{"formula": "Heusler CuNi2Sn", "xc": "r2SCAN", "elastic constant C11 [GPa]": 171, "elastic constant C12 [GPa]": 170, "elastic constant C44 [GPa]": 98.4}
{"formula": "CoFe14Ni", "sg": "Cmmm", "xc": "r2SCAN", "ρλ product along the least favorable axis [×10⁻¹⁶ Ω m²]": 11.3, "current spin polarization [%]": 65}
{"formula": "Cs3Hg2CdCl9", "sg": "P-3m1", "xc": "r2SCAN+rVV10", "mean Bader atomic volume of cesium [Å³]": 37.5, "mean Bader atomic volume of mercury [Å³]": 18.9, "mean Bader atomic volume of cadmium [Å³]": 15.4, "mean Bader atomic volume of chlorine [Å³]": 30.1}
{"formula": "C2Sb2Sc3Zr", "sg": "P3m1", "xc": "r2SCAN", "ε2 at 0.5 eV excluding the intraband (Drude) term": 62, "ε2 at 0.75 eV excluding the intraband (Drude) term": 43, "ε2 at 1 eV excluding the intraband (Drude) term": 26, "ε2 at 1.25 eV excluding the intraband (Drude) term": 20, "ε2 at 1.5 eV excluding the intraband (Drude) term": 20, "ε2 at 2 eV excluding the intraband (Drude) term": 13}
{"formula": "PrHf3F15", "sg": "R3m", "xc": "HSE06", "remark": "4f levels left out", "calculated VBM–CBM gap [eV]": 9.21}
{"formula": "Nd2Fe12P7", "sg": "P-6", "xc": "r2SCAN", "max. spin moment in a sphere (excl. 4f moments) [Bohr magnetons]": 2.88}
{"formula": "Hf3Pd12Bi", "sg": "P4/mmm", "xc": "r2SCAN", "Bi 6p electron count per atom (filled states)": 3.1, "Bi 6p-band center vs. EF (occupied states) [eV]": -4.37}
{"formula": "Sb5Sc6Se", "sg": "C2/m", "xc": "r2SCAN", "Se 4p electron count per atom (filled states)": 4.8, "Se 4p-band center vs. EF (occupied states) [eV]": -4.59}
{"formula": "IrLa6S2Se3", "sg": "C2/m", "xc": "r2SCAN+rVV10", "PDOS(EF) of lanthanum 5d orbitals per eV per atom of La": 0.75, "PDOS(EF) of lanthanum 4f orbitals per eV per atom of La": 0.11, "PDOS(EF) of iridium 5d orbitals per eV per atom of Ir": 0.12, "PDOS(EF) of selenium 4p orbitals per eV per atom of Se": 0.072, "PDOS(EF) of sulfur 3p orbitals per eV per atom of S": 0.046}
{"formula": "Co3Y3Zn", "sg": "Cmcm", "xc": "r2SCAN", "net magnetization [μB per atom]": 0.00}
{"formula": "AlCo4La", "sg": "Cmmm", "xc": "r2SCAN", "size of the Al NMR quadrupolar coupling CQ [MHz]": 6.88, "highest-frequency Al NQR line [MHz]": 1.96}
{"formula": "Ba2Na3NpS6", "sg": "C2/m", "xc": "r2SCAN+rVV10", "maximum sphere-projected spin moment [Bohr magnetons]": 2.39}
{"formula": "CrK4Np3S8", "sg": "R-3m", "xc": "r2SCAN+rVV10", "atomic volume [Å3/atom]": 25.3}
{"formula": "GaRu2Zn6", "sg": "C2/m", "xc": "r2SCAN", "plasma energy ħω_p [eV]": 3.03, "√⟨v_F²⟩ [×10⁵ m/s]": 4.21, "interconnect figure of merit ρλ [×10⁻¹⁶ Ω m²]": 24.6, "lowest plasma frequency ωp [eV]": 2.06, "maximum plasma frequency [eV]": 3.76, "resistivity–mean free path product along the best axis [×10⁻¹⁶ Ω m²]": 17.4}
{"formula": "Na3S6Sc2Y", "sg": "C2/m", "xc": "r2SCAN", "Y 4d electron count per atom (filled states)": 1.8, "Sc 3d electron count per atom (filled states)": 1.6, "S 3p electron count per atom (filled states)": 5.0, "band center ε_3p − E_VBM of occupied S states [eV]": -1.80}
{"formula": "Ca2GaZn3", "sg": "Cm", "xc": "r2SCAN", "ε2 at 0.5 eV excluding the intraband (Drude) term": 49, "ε2 at 0.75 eV excluding the intraband (Drude) term": 46, "ε2 at 1 eV excluding the intraband (Drude) term": 45, "ε2 at 1.25 eV excluding the intraband (Drude) term": 27, "ε2 at 1.5 eV excluding the intraband (Drude) term": 26, "ε2 at 2 eV excluding the intraband (Drude) term": 25}
{"formula": "AlLaSi", "sg": "I4_1md", "xc": "r2SCAN", "real permittivity ε′ at 633 nm": -1.0, "imaginary part of the dielectric function at 633 nm": 15}
{"formula": "FeGeO6Sb", "sg": "P4_2nm", "xc": "r2SCAN+U", "principal EFG component Vzz at the Fe site [×10²¹ V/m²]": 2.75, "η of the EFG at Fe": 0.29, "principal EFG component Vzz at the Ge site [×10²¹ V/m²]": -2.60, "η of the EFG at Ge": 0.34, "size of the Ge NMR quadrupolar coupling CQ [MHz]": 12.3, "highest-frequency Ge NQR line [MHz]": 2.03}
{"formula": "CuMnRhSe4", "sg": "Imma", "xc": "r2SCAN", "ρλ product along the least favorable axis [×10⁻¹⁶ Ω m²]": 47.8, "current spin polarization [%]": 86}
{"formula": "RhSi2Ti2", "sg": "C2/m", "xc": "r2SCAN", "reflectivity for light of wavelength 450 nm [%]": 51, "reflectivity for light of wavelength 550 nm [%]": 53, "reflectivity for light of wavelength 633 nm [%]": 54, "reflectivity for light of wavelength 650 nm [%]": 54}
{"formula": "Br5KLiSc", "sg": "C2/c", "xc": "HSE06", "calculated min. direct gap [eV]": 4.30, "bandgap calculated with spin–orbit coupling (SOC) [eV]": 4.21}
{"formula": "CoO4SrY", "sg": "I4mm", "xc": "r2SCAN+U", "principal EFG component Vzz at the Sr site [×10²¹ V/m²]": -3.45, "η of the EFG at Sr": 0.00, "size of the Sr NMR quadrupolar coupling CQ [MHz]": 25.5, "highest-frequency Sr NQR line [MHz]": 4.24, "principal EFG component Vzz at the Y site [×10²¹ V/m²]": -7.36, "η of the EFG at Y": 0.00}
{"formula": "Cs2HSb", "sg": "Pnma", "xc": "r2SCAN+rVV10", "principal EFG component Vzz at the Cs site [×10²¹ V/m²]": -0.77, "η of the EFG at Cs": 0.75, "size of the Cs NMR quadrupolar coupling CQ [MHz]": 0.064, "highest-frequency Cs NQR line [MHz]": 0.013, "principal EFG component Vzz at the Sb site [×10²¹ V/m²]": 47.7, "η of the EFG at Sb": 0.02}
{"formula": "RbTiVBr6", "sg": "C2/c", "xc": "r2SCAN+U+rVV10", "300 K effective density of valence-band states NV [per cm³]": 1.3e+21, "ΔE to next VB (same spin) [eV]": 0.00, "separation of the valence-band edges of the two spin channels [eV]": 1.66}